Calculated properties

We ran DD-r2SCAN on interstitial Al (Al_i) in AlN (overall spin moment 1 μB when the defect charge is +2, 0 μB when it is +1) (remark: one charge is never the lowest (negative U)) and found that its E(+/2+) - E_VBM is 4.13 eV and its E_CBM - E(+/2+) is 2.52 eV.
When interstitial Cu in Zn4SeS3 [P-43m] (an ordered alloy) is calculated with DD-RSH-CAM + a hydrogenic model with r2SCAN's band mass (remark: a lower state may be missing; less sure for a partly filled d or f shell; this method missed its lab check), the E(0/+) - E_VBM is 3.67 eV and the E_CBM - E(0/+) is 0.03 eV.
We ran G0W0@r2SCAN + r2SCAN relaxation energies on a Pd-on-Al substitution (PdAl) in cubic ordered Ga0.75Al0.25P [No. 215] (alloy with an ordered atomic arrangement) (remark: less sure for a partly filled d or f shell; a charge may not be stable; not converged with the cell's size; not checked against measurements) and found that its E(+/2+) - E_VBM is 0.15 eV and its E(3-/2-) - E_VBM is 2.29 eV.
When C on O's site in hexagonal La2O3 [P-3m1] (net spin 0 μB at charge +6 and 1 μB at charge +5, in a metastable form at charge +6) is calculated with r²SCAN (remark: one charge is never the lowest (negative U); an unsure charge correction; this method missed its lab check), the E(5+/6+) - E_VBM is 2.03 eV and the E_CBM - E(5+/6+) is 2.20 eV.
We ran G0W0@r2SCAN + r2SCAN relaxation energies on a Pt-on-Al substitution (PtAl) in cubic ordered In0.25Al0.75As [No. 215] (alloy with an ordered atomic arrangement) (remark: spin-orbit coupling matters here, and is left out; may be too deep; less sure for a partly filled d or f shell; not converged with the cell's size; not checked against measurements) and found that its E(2-/-) - E_VBM is 1.88 eV.
When a Bi-on-Cd substitution (BiCd) in zinc blende CdS is calculated with DD-RSH-CAM + a hydrogenic model with r2SCAN's band mass (remark: spin-orbit coupling matters here, and is left out), the E(0/+) - E_VBM is 2.65 eV and the E_CBM - E(0/+) is 0.03 eV.
We ran DD-r2SCAN on a Bi-on-In substitution (BiIn) in InP (ground-state configuration in each charge state) and found that its E(0/+) - E_VBM is 0.77 eV, its shift per unit pressure of the (+1/0) defect level measured from the valence band edge, ET − EV is 13 meV/GPa and its ∂(E_CBM − ε(+1/0))/∂P is 75 meV/GPa.
We ran r²SCAN on Si on Al's site in alpha-Al2O3 [R-3c] (net spin 1 μB at charge -2 and 0 μB at charge -3) (remark: one charge would lose its carrier to a band; this method missed its lab check) and found that its E(3-/2-) - E_VBM is 7.23 eV and its E_CBM - E(3-/2-) is -0.08 eV.
When K on Ga's site in β-Ga2O3 [C2/m] (on the Ga site with 6 O neighbours at a mean 2.00 Å, net spin 1 μB at charge +1 and 0 μB at charge 0) is calculated with r²SCAN (remark: the same atoms are lower as another defect; this method missed its lab check), the E(0/+) - E_VBM is 0.33 eV and the E_CBM - E(0/+) is 2.69 eV.
We ran HSE on a complex of a C-on-O substitution and a Cl-on-O substitution (CO–ClO) in baddeleyite (ZrO2) (ground-state configuration in each charge state) (remark: its two charges lie on unlike sites or axes; not checked against measurements) and found that its E(-/3+) - E_VBM is 2.89 eV, its shift per unit pressure of the (+3/-1) defect level measured from the valence band edge, ET − EV is 14 meV/GPa and its ∂(E_CBM − ε(+3/-1))/∂P is -17 meV/GPa.
When a Sn-on-Al substitution (SnAl) in cubic ordered In0.25Al0.75P [No. 215] (alloy with an ordered atomic arrangement) is calculated with DD-RSH-CAM (remark: this method missed its lab check), the E(0/+) - E_VBM is 2.36 eV and the E_CBM - E(0/+) is 0.19 eV.
When C on O's site next to a vacancy of O in monoclinic HfO2 [P21/c] (on the O site with 3 Hf neighbours at a mean 2.08 Å and the O site with 3 Hf neighbours at a mean 2.08 Å, net spin 1 μB at charge +3 and 0 μB at charge +2, in a metastable form at charge +2) is calculated with DD-r2SCAN (remark: it has rearranged away from the named sites; one charge is never the lowest (negative U)), the E(2+/3+) - E_VBM is 3.42 eV and the E_CBM - E(2+/3+) is 3.16 eV.